At the r2SCAN level, orthorhombic Sr2HoCu2GaO7 (Ima2) shows a CBM effective mass of 1.10 m_0.

According to r2SCAN+rVV10, C15H8F2O (Pmn21) has a CBM effective mass of 11.00 m_0.

According to r2SCAN+U, monoclinic Ba2NpMoO6 (C2/m) has a CBM effective mass of 4.30 m_0.

According to r2SCAN+U, triclinic Ba2CaV2Si4O14 (P1) has a CBM effective mass of 11.00 m_0.

At the r2SCAN+rVV10 level, monoclinic BaAgScSe3 (P2_1/m) shows a CBM effective mass of 0.56 m_0.

At the r2SCAN level, trigonal ZnTiWO6 (P-31c) shows a CBM effective mass of 1.70 m_0.

According to r2SCAN, PbBiIO6 (P312) has a CBM effective mass of 0.60 m_0.

At the r2SCAN+rVV10 level, Ca3SbP (Pnma) shows a CBM effective mass of 0.88 m_0.

According to r2SCAN+rVV10, monoclinic Tl2TiI4Br2 (C2/m) has a CBM effective mass of 1.60 m_0.

At the r2SCAN+rVV10 level, trigonal SrCd(OH)2Cl2 (P3m1) shows a CBM effective mass of 0.47 m_0.

At the r2SCAN+rVV10 level, monoclinic RbNa2Tl3Cl6 (C2/m) shows a CBM effective mass of 1.20 m_0.

According to r2SCAN+rVV10, rhombohedral Rb3Bi3NpS8 (R-3m) has a CBM effective mass of 13.00 m_0.

According to r2SCAN, CaBi2InO6 (R3) has a CBM effective mass of 1.90 m_0.

According to r2SCAN, monoclinic Ag2Mg3F8 (C2/m) has a CBM effective mass of 0.60 m_0.

At the r2SCAN level, orthorhombic BaB2S3O13 (Pnma) shows a CBM effective mass of 0.61 m_0.

According to r2SCAN, YNbO4 (C2/m) has a CBM effective mass of 1.30 m_0.

According to r2SCAN, tetragonal Li2NpF8 (I4/mmm) has a CBM effective mass of 22.00 m_0.

At the r2SCAN level, orthorhombic MnSc2NpO8 (Cmmm) shows a CBM effective mass of 2.40 m_0.

At the r2SCAN+rVV10 level, tetragonal Mg2SiTe4 (I-42m) shows a CBM effective mass of 0.67 m_0.

According to r2SCAN+U, triclinic LiMn2TiO6 (P1) has a CBM effective mass of 1.40 m_0.

At the r2SCAN level, orthorhombic CaReO4Cl·2H2O (Cmcm) shows a CBM effective mass of 2.00 m_0.

According to r2SCAN+rVV10, monoclinic Rb2SrUTe4 (P2/m) has a CBM effective mass of 3.40 m_0.

According to r2SCAN+U+rVV10, monoclinic Ti3Br7Cl (Cm) has a CBM effective mass of 3.90 m_0.

At the r2SCAN level, cubic AcAu3Sc4O12 (Im-3) shows a CBM effective mass of 1.40 m_0.

According to r2SCAN, rhombohedral Sc6IrO12 (R-3) has a CBM effective mass of 33.00 m_0.

According to r2SCAN, orthorhombic CaAl2S4 (calcium thioaluminate) (Fddd) has a CBM effective mass of 0.74 m_0.

According to r2SCAN, monoclinic BiInO3 (bismuth indate) (C2/c) has a CBM effective mass of 0.83 m_0.

At the r2SCAN level, tetragonal ordered Hf0.5Zr0.5O2 (P4/nbm) shows a CBM effective mass of 0.91 m_0.

At the r2SCAN level, LiDyP4O12 (C2/c) shows a CBM effective mass of 0.54 m_0.

According to r2SCAN+rVV10, C13H11ClO3S (P-1) has a CBM effective mass of 10.00 m_0.

According to r2SCAN, Ca2GdOsO6 (C2/m) has a CBM effective mass of 0.90 m_0.

According to r2SCAN+U+rVV10, triclinic V6O5F19 (P1) has a CBM effective mass of 8.90 m_0.